Calculated properties

[r2SCAN with the coupling to phonons] tetragonal yttrium platinum silicide (YPtSi₃) (I4mm): r2SCAN Sommerfeld coefficient = 6.10 mJ/(mol K²)